DFT results

Compound  Space group  Theory  Result
ScMg₃Pt₄  Pmma, orthorhombic  DFT (r2SCAN)  electric field gradient Vzz at Sc 1.51 ×10²¹ V/m²; asymmetry parameter of the electric field gradient at Sc 0.58; unsigned quadrupole coupling constant (QCC) of Sc 8.04 MHz; highest-frequency Sc NQR line 1.66 MHz
K₈Li₃Cr₄O₁₆  P1, triclinic  r2SCAN+U  partial DOS of Cr 3d states at EF per eV and Cr atom 1.09; partial DOS of O 2p states at EF per eV and O atom 0.25
Ba4AgTe3  Pmmm  r2SCAN+rVV10  V/N 42.4 Å³ per atom
BaSrCuSi₃  Fmmm, orthorhombic  DFT (r2SCAN)  plasma energy 1.17 eV; vF,rms 2.97 ×10⁵ m/s; ρλ 116 ×10⁻¹⁶ Ω m²; ωp,min 0.91 eV; Drude plasma energy (maximum over directions) 1.49 eV; ρλ product along the best axis 76.2 ×10⁻¹⁶ Ω m²
Sr₂BiSbO₆  C2/m, monoclinic  r2SCAN shifted to the HSE06 gap  long-wavelength limit of the optical refractive index n∞ 2.10; high-frequency dielectric constant 4.40; RI at 589 nm 2.17; long-wavelength birefringence 0.051; Δn at 589 nm 0.057; Vd 20
Tl₄PaSe₄  C2/m, monoclinic  hybrid DFT (HSE06)  calculated minimum direct energy gap 1.80 eV
Pb3Mn5V2O16  P-3m1  r2SCAN+U  me* (DOS) 2.1 m0; conduction band effective density of states Nc at 300 K 7.5e+19 per cm³; energy offset of the next same-spin conduction band 0.15 eV; ΔE from CBM to opposite-spin CBM 0.65 eV; mh* 8.9 m0; hole density-of-states effective mass 7.0 m0
Hf₂NbMn  P4/mmm, tetragonal  DFT (r2SCAN)  partial DOS of Hf 5d states at EF per eV and Hf atom 0.98; partial DOS of Nb 4d states at EF per eV and Nb atom 1.20; partial DOS of Mn 3d states at EF per eV and Mn atom 0.68